Calculated properties

optB88-vdW//rev-vdW-DF2 run on AlH2(dmap) adsorbed on Ni(111), dmap: 1-dimethylamino-2-propoxide (remark: the same calculation in rev-vdW-DF2 missed its lab check; some starts fell apart, so it may be short-lived) finished: adsorption energy E_ads (negative = bound) = -2.37 eV, reaction energy of formation from solid aluminum and the gases CH4, H2O, NH3 and H2 = 1.08 eV
rev-vdW-DF2 run on chd adsorbed on Rh(111) precovered with 2.5 Me-amd per nm², 1.57 nm² cell, Me-amd: N,N'-dimethylacetamidinate, chd: 1,3-cyclohexadiene (remark: this method missed its lab check on clean surfaces) finished: adsorption energy E_ads (negative = bound) = -1.72 eV
r²SCAN+rVV10//rev-vdW-DF2 run on CO2 adsorbed on Al-terminated RuAl(100) precovered with 11.2 CO per nm², 1.07 nm² cell (remark: the same calculation in rev-vdW-DF2 missed its lab check on clean surfaces; an adsorbed state may be short-lived) finished: adsorption energy E_ads (negative = bound) = -0.14 eV
r²SCAN+rVV10//rev-vdW-DF2 run on Rh(CH2CHCH2)(CO)2 adsorbed on the C2H5-precovered (4.0 nm⁻²), Al/Rh-terminated RhAl(110) surface, supercell area of 1.01 nm² (remark: the same calculation in rev-vdW-DF2 missed its lab check on clean surfaces; the layer rearranges into a higher form than its reference, and a lower one may exist) finished: adsorption energy E_ads (negative = bound) = -2.77 eV, coverage-induced change in adsorption energy from the clean surface (positive if weaker) = 0.56 eV
RPBE-D3//r²SCAN+rVV10 run on EtOH adsorbed on fluorinated bixbyite Y2O3(111), with 9.3 F per nm², intact molecule, surface coverage 0.52 nm^-2 (remark: not checked against measurements; one of several forms of this termination) finished: adsorption energy (negative if bound) = -0.81 eV
r²SCAN+rVV10 run on HfCp2Cl2 adsorbed on bare Ru(0001), intact molecule, surface coverage 0.99 nm^-2 (remark: this method missed its lab check; partly dissociated, with a bond stretched by over 18%) finished: adsorption energy (negative if bound) = -3.63 eV
RPBE//rev-vdW-DF2 run on Co(CH2CHCH2)(CO)3 adsorbate on Si-terminated CoSi2(111) bearing 6.1 Co atoms nm⁻², supercell area of 1.49 nm² (remark: the same calculation in rev-vdW-DF2 missed its lab check on clean surfaces; a bond is so stretched that an adsorbate may be little more than its pieces) finished: adsorption energy E_ads (negative = bound) = -1.05 eV
rev-vdW-DF2//r²SCAN+rVV10 run on pyridine adsorbed on fluorinated α-Al2O3(1-102), with 8.2 terminal F and 8.2 bridging F per nm², coverage 0.82 per nm², intact (remark: not checked against measurements; the surface is metastable, as it has a lower form; a bond of the surface opens) finished: adsorption energy (negative if bound) = -2.38 eV
rev-vdW-DF2//r²SCAN+rVV10 run on SiH2Cl2(ads) on freestanding ML-MoSe2, intact molecule, surface coverage 0.66 nm^-2 (remark: not checked against measurements) finished: adsorption energy (negative if bound) = -0.31 eV
rev-vdW-DF2//r²SCAN+rVV10 run on HBr on clean monoclinic WO3(001), intact molecule, surface coverage 0.92 nm^-2 (remark: not checked against measurements; at best metastable, as a reacted form is lower in r2SCAN+rVV10) finished: adsorption energy (negative if bound) = -0.52 eV
r²SCAN+rVV10//rev-vdW-DF2 run on Ni(CH2CHCH2)2 adsorbed on Si-terminated NiSi2(111) precovered with 15.6 Si per nm², 1.15 nm² cell (remark: the same calculation in rev-vdW-DF2 missed its lab check on clean surfaces) finished: adsorption energy E_ads (negative = bound) = -2.05 eV, coverage-induced change in adsorption energy from the clean surface (positive if weaker) = 1.13 eV
vdW-DF2 run on Hf(MeCp)2Me(OMe) adsorbed on bare β-Mo2N(001), intact molecule, surface coverage 0.69 nm^-2 (remark: the same calculation in r2SCAN+rVV10 missed its lab check; partly dissociated, with a bond stretched by over 18%; the surface is metastable, as it has a lower form) finished: adsorption energy (negative if bound) = -0.82 eV
optB88-vdW//rev-vdW-DF2 run on SiH3CH3 adsorbed on Si-terminated hexagonal MoSi2(10-11) (remark: the same calculation in rev-vdW-DF2 missed its lab check) finished: adsorption energy E_ads (negative = bound) = -0.40 eV, formation energy w.r.t. CH4(g) + SiH4(g) + H2(g) = -0.15 eV
r²SCAN+rVV10//rev-vdW-DF2 run on HCOOH(ads) on CO-precovered Ir(211) with a CO areal density of 9.1 × 10^14 cm⁻², supercell area of 1.09 nm² (remark: the same calculation in rev-vdW-DF2 missed its lab check on clean surfaces) finished: adsorption energy E_ads (negative = bound) = -0.89 eV, coverage-induced change in adsorption energy from the clean surface (positive if weaker) = 0.46 eV
r²SCAN+rVV10 run on clean In0.5Ga0.5As(110) with adsorbed W(CO)6, intact molecule, surface coverage 0.69 nm^-2 (remark: this method missed its lab check; the alloy is an ordered stand-in) finished: adsorption energy (negative if bound) = -0.59 eV
r²SCAN+rVV10//rev-vdW-DF2 run on IrCl3 on the Si-terminated IrSi(011) surface (axes b < a < c) with a precoverage of 7.6 Si per nm², supercell area of 1.57 nm² (remark: the same calculation in rev-vdW-DF2 missed its lab check on clean surfaces; an adsorbed state may be short-lived; it may split as it lands) finished: adsorption energy E_ads (negative = bound) = -6.76 eV